- Ta13Mo3 in Amm2, neutral Ta vacancy (V_{Ta}) (site 5 of 7), 32-site supercell: r²SCAN (remark: doubtful: the result may have an error that comes from the set-up or the analysis) average outward movement of the atoms coordinating the defect site -0.036 angstrom